{"formula": "rhombohedral Fe2Ru2V3", "sg": "R-3m, No. 166", "xc": "DFT (r2SCAN)", "d ln M/d ln V": 6.34, "bulk modulus [GPa]": 163}
{"formula": "Ge3Te2Se", "sg": "P-3m1", "xc": "GW (G₀W₀@HSE06)", "calculated bandgap energy [eV]": 0.46}
{"formula": "tetragonal BrGdO", "sg": "P4/nmm, No. 129", "xc": "r2SCAN+rVV10", "Néel temperature TN [K]": 1.9}
{"formula": "rhombohedral Sb2Se3", "sg": "R-3m", "case": "holes", "xc": "r2SCAN+SOC", "remark": "The undoped crystal's own electrons and holes change the coefficient by 10 μV/K or more up to 10¹⁸ per cm³ at 300 K, up to 10¹⁹ at 600 K and up to 10²⁰ at 900 K, and the second set's often at heavier doping and lower temperature too. Those values hang on the gap, and on giving electrons and holes the same relaxation time. r2SCAN usually makes a gap too narrow. HSE06 gives these bands a gap of 0.19 eV", "max. power factor/τ (Seebeck magnitude ≥ 100 μV/K, T = 300 K) [×10¹⁰ W/(m K² s)]": 23}
{"formula": "VFeIrPt", "sg": "Pmmm", "xc": "DFT (r2SCAN)", "electric field gradient asymmetry η at the vanadium nucleus": 0.14, "electric field gradient asymmetry η at the iron nucleus": 0.06}
{"formula": "SrIr3Al2", "sg": "P6/mmm", "xc": "DFT (r2SCAN)", "magnitude of the Ir quadrupole coupling constant [MHz]": 393, "frequency of the uppermost Ir NQR line [MHz]": 203}
{"formula": "orthorhombic Al2IrPtSn2Y3", "sg": "Amm2, No. 38", "xc": "DFT (r2SCAN)", "iridium electric field gradient (Vzz) [×10²¹ V/m²]": 22.5, "electric field gradient asymmetry η at the iridium nucleus": 0.42, "magnitude of the Ir quadrupole coupling constant [MHz]": 443, "frequency of the uppermost Ir NQR line [MHz]": 228, "platinum electric field gradient (Vzz) [×10²¹ V/m²]": -3.89, "electric field gradient asymmetry η at the platinum nucleus": 0.13}
{"formula": "YBiO3", "sg": "R3c", "case": "Fe on Y's site, in the growth that favours it most", "xc": "r2SCAN with HSE06 band edges", "remark": "further charges may be stable", "formation energy ΔEf with the Fermi level at the center of the bandgap [eV]": 0.64}
{"formula": "monoclinic HfO2", "sg": "P2_1/c, No. 14", "case": "carbon–barium complex (CO–BaHf)", "xc": "DFT (r2SCAN)", "remark": "Ba_Hf–C_O(-2) is lower with its parts further apart", "pairing energy for Ba(Hf)²⁻ + C(O)⁰ -> (Ba(Hf)–C(O))²⁻ (positive means attraction) [eV]": 1.49}
{"formula": "M-LiO8Ta3", "case": "tungsten-for-tantalum substitution (WTa), 8f site at (0.24, 0.09, 0.75)", "xc": "r2SCAN with HSE06 band edges", "emission linewidth at room temperature for hole capture by the 0 charge state [eV]": 0.72}
{"formula": "Ba5Ge2Bi", "sg": "I4/mcm", "xc": "DFT (r2SCAN)", "barycentre of the filled part of the Ba 5p band referenced to the valence band edge Ev [eV]": -14.33, "barycentre of the filled part of the Ge 4s band referenced to the valence band edge Ev [eV]": -7.55, "barycentre of the filled part of the Ge 4p band referenced to the valence band edge Ev [eV]": -1.36}
{"formula": "monoclinic Pt2Sc4Zn5", "sg": "P2/m, No. 10", "xc": "DFT (r2SCAN)", "platinum electric field gradient (Vzz) [×10²¹ V/m²]": 32.1, "electric field gradient asymmetry η at the platinum nucleus": 0.28}